{"compound": "amorphous InGaZnO4 with 6.9 OH per nm²", "system": "surface O atom (bonded to H and Zn, and to Si of the adsorbate; donating an H bond to O; 0.1 Å above the adsorbate-free surface's top heavy atom) beside reacted SiH2I2 (split into SiH2 (on O), I (on Zn) and I (on In)), coverage 0.86 per nm²", "method": "r²SCAN ΔSCF on r²SCAN+rVV10 geometries", "remark": "its lab check passed, but had no case like this; one small patch, and a learned potential made the glass; the surface is metastable, as it has a lower form; other products may be lower", "O 1s core-level binding energy (CLBE, from the surface's pre-adsorption vacuum level, aligned to one measured peak) [eV]": 536.79, "O 1s BE shift from the substrate signal [eV]": 2.25, "O 1s initial-state shift vs. the substrate line [eV]": 0.84, "final-state component of the O 1s CLS (referenced to the substrate line) [eV]": 1.41}
{"compound": "monoclinic hafnia", "system": "point defect N_O, charge +4, at a 3-fold site of O, C1 symmetry", "method": "r2SCAN", "interatomic distance d_N–O from the defect N, averaged over 2 adjacent O atoms [Å]": 1.365, "net spin magnetic moment [Bohr magnetons]": 1}
{"compound": "B at a subsurface interstitial site of Ru(0001)", "system": "1.7 B atoms/nm², most stable site 2.15 to 4.3 Å deep", "method": "rev-vdW-DF2", "remark": "this method missed its lab check on pure metals", "B absorption energy E_abs referenced to gas-phase BH₃ − 3/2 H₂ (negative values are exothermic) [eV]": 0.14, "ΔE vs. B(ads) [eV]": 1.25}
{"compound": "low-cristobalite SiO₂ (101) facet terminated by single silanols at 4.9/nm²", "system": "Al atom (in C4H10AlO4; bonded to O and C, and to 2 O of the surface) of the adsorbed product of the step O-AlMe(OiPr)* + O3 → O-AlMe(OCMe2-OOOH)* (earlier: AlMe2(OiPr) monomer binds at O-H and loses Me as CH4), coverage 0.61 per nm²", "method": "PBEsol ΔSCF on r²SCAN+rVV10 geometries", "remark": "not checked against measurements; the product may have lower forms", "Al 2p3/2 binding energy shift vs. gaseous dimethylaluminum isopropoxide (reference Al bonded to O and 2 C) [eV]": 0.02}
{"compound": "Cu (copper)", "space_group": "Fm-3m", "system": "point defect Sᵢ, most stable site, S next to 6 Cu, S taken from S2 gas", "method": "PBEsol on rescaled r²SCAN geometries", "remark": "not checked against measurements", "solution energy E_sol excluding zero-point energy [eV]": 1.90, "dissolution energy with r2SCAN zero-point correction [eV]": 1.94}
{"compound": "a-Si₃N₄ with 4.3 NH₂/nm² and 4.3 NH/nm²", "system": "reaction N-H* + Ru(EtCp)2 → N-Ru(EtCp)* + EtCpH (Ru(EtCp)2 = bis(ethylcyclopentadienyl)ruthenium) at a full inhibitor layer of methanesulfonic acid (bound by MeSO3H + NH2* → CH3SO3* + NH3; 3.4 per nm²), less one molecule per cell,, 1.16 nm² cell", "method": "rev-vdW-DF2//r²SCAN+rVV10", "remark": "not checked against measurements; a spectator ligand has slipped on or left its metal; an unconfirmed saddle; its edge-sharing tetrahedra may be unusually reactive; one patch of a glass that a learned potential made; the slab has a lower form", "E_TS relative to the separated reactants [eV]": 2.56, "activation barrier from the adsorbed state [eV]": 3.34, "inhibitor-induced shift in transition-state energy (inhibited minus uninhibited surface, each at its best site) [eV]": 0.93}
{"compound": "amorphous In-Ga-Zn-O (In:Ga:Zn = 1:1:2)", "system": "O atom (bonded to 1 Ga and 2 Zn; to 1 In, 1 Ga and 2 Zn without the defect; 3.54 Å from the defect) at an O vacancy (charge +2; the missing O was bonded to 3 In and 1 Zn; nearest metals In at 2.1 Å, In at 2.2 Å, Zn at 2.4 Å, In at 2.8 Å and Zn at 3.5 Å)", "method": "LAK on r²SCAN geometries", "remark": "such values missed their lab check; a learned potential made the glass; includes a lasting rearrangement of the glass", "¹⁷O NMR quadrupolar coupling parameter C_Q [MHz]": 4.25}